{"formula": "MgZnAg4Si2S8", "sg": "Amm2, #38", "xc": "mBJ", "median energy of the optical transitions [eV]": 7.438}
{"formula": "Cd5ZnS3Se3", "sg": "R3", "case": "As substituting for Se (site 3 of 3), 1 in 12", "xc": "r2SCAN", "net spin moment of the cell [μB]": 1, "largest spin moment on one atom [μB]": 0.280}
{"formula": "V9Ir", "sg": "C2/m", "xc": "HSE06", "theoretical band gap [eV]": 0.00}
{"formula": "Eu3B2O6", "sg": "R-3c, #167", "case": "Al-for-B substitution, 1 in every 8 substituted", "xc": "r2SCANh", "theoretical widest gap near the Fermi level [eV]": 1.411, "theoretical gap between filled and empty levels [eV]": 0.239, "net spin moment of the cell [μB]": 82, "largest spin moment on one atom [μB]": 6.719}
{"formula": "TiPdNiAl (110)", "sg": "F-43m, #216", "case": "6.4 Å thin film", "xc": "r2SCAN", "remark": "doubtful", "density of states within about 0.2 eV of the Fermi level [states/eV per atom]": 0.534}
{"formula": "Zn4Se3Te", "sg": "Amm2", "case": "Sb substituting for Te, 1 in 4", "xc": "optB88-vdW", "theoretical widest gap near the Fermi level [eV]": 0.226, "theoretical gap between filled and empty levels [eV]": 0.000}
{"formula": "MgHfZrIn", "sg": "Pmmm, #47", "xc": "HSE06", "volume [Å³/atom]": 21.6}
{"formula": "TiVCrMn", "sg": "F-43m", "xc": "r2SCAN", "lattice constant a [Å]": 5.856, "density [g/cm³]": 6.804, "mean distance to the nearest neighbour [Å]": 2.536, "shortest distance between two atoms [Å]": 2.536}
{"formula": "Fe5CoNi4", "sg": "P4/mmm, #123", "xc": "MEAM (force field)", "lowest optical phonon at the zone centre (negative if imaginary) [cm⁻¹]": 54.82}
{"formula": "LaAu2Ge2", "sg": "P4/nmm, #129", "case": "neutral vacancy on the Ge sublattice (5-fold site), relative to the pure elements, supercell of 30 atoms", "xc": "SG4", "remark": "doubtful: it includes the strain energy of another functional's geometry", "defect formation energy [eV]": 2.28}
{"formula": "CaLa2Pd", "sg": "Pnma", "case": "(001) surface, 9.6 Å film", "xc": "PBEsol", "work function [eV]": 3.07}
{"formula": "La9Ga4 (001)", "sg": "I4/m, #87", "case": "7.6 Å thin film", "xc": "PBEsol", "density of states within about 0.2 eV of the Fermi level [states/eV per atom]": 1.317}
{"formula": "Al4Co", "sg": "C2/m", "xc": "r2SCAN", "theoretical band gap [eV]": 0.00}
{"formula": "RhCu4Zn5", "sg": "P4/mmm, #123", "xc": "r2SCAN+SOC", "density of states within about 0.2 eV of the Fermi level [states/eV per atom]": 0.261}
{"formula": "monoclinic cesium tin chloride (001)", "sg": "P21/c, #14", "case": "7.7 Å thin film", "xc": "PBEsol", "mean distance to the nearest neighbour [Å]": 2.734, "distance between the film's outermost nuclei [Å]": 6.536, "shortest distance between two atoms [Å]": 2.508}
{"formula": "CoPt5", "sg": "Amm2, #38", "case": "neutral O at an interstitial site, 36-atom supercell, Co-rich conditions", "xc": "r2SCAN", "defect formation energy [eV]": 1.86}
{"formula": "CrPt6Sb", "sg": "P4/mmm, #123", "case": "neutral antisite Cr on the Sb sublattice, relative to the pure elements, supercell of 32 atoms", "xc": "PET-OMat-S (machine-learned potential)", "defect formation energy [eV]": -0.41}
{"formula": "Pd14SnSb", "sg": "P4/mmm", "case": "neutral Sn-on-Pd antisite (site 4 of 5), 32-atom cell, from the pure elements", "xc": "r2SCAN+rVV10", "remark": "doubtful: it includes the strain energy of another functional's geometry", "defect formation energy [eV]": -2.21}
{"formula": "MnPt2Al (110)", "sg": "P4/mmm, #123", "case": "8.0 Å thin film", "xc": "LDA", "remark": "not the ground state", "spin polarisation near the Fermi level [%]": -28.43, "largest spin moment on one atom [μB]": 4.118}
{"formula": "Hf3NbCN2 (010)", "sg": "Imm2, #44", "case": "11.3 Å thin film", "xc": "HSE06", "remark": "doubtful: it includes the strain energy of another functional's geometry", "surface energy [J/m2]": 1.55}
{"formula": "In", "sg": "I4/mmm", "xc": "r2SCAN-L", "density of states within about 0.4 eV of the Fermi level [states/eV per atom]": 0.512}
{"formula": "CuIn2AsS2", "sg": "I-4m2, #119", "case": "Cl-for-S substitution, 1 in every 10 substituted", "xc": "PBEsol", "substitution energy [eV]": 0.40}
{"formula": "Ta2WMoP4", "sg": "P-6m2, #187", "xc": "HSE06", "density of states within about 0.4 eV of the Fermi level [states/eV per atom]": 0.353}
{"formula": "Sc5RhAu4", "sg": "P4/mmm, #123", "case": "neutral vacancy on the Au sublattice (14-fold site), relative to the pure elements, supercell of 40 atoms", "xc": "r2SCAN", "defect formation energy [eV]": 2.02}